Simulation summary

iron silicide FeSi₂ (I4/mmm, tetragonal) by optB88-vdW -> net magnetization 0.2 Bohr magnetons per atom
VOBr₂ (Immm, orthorhombic), moments aligned ferromagnetically by r2SCAN+D3(BJ) -> net magnetization 0.2 Bohr magnetons per atom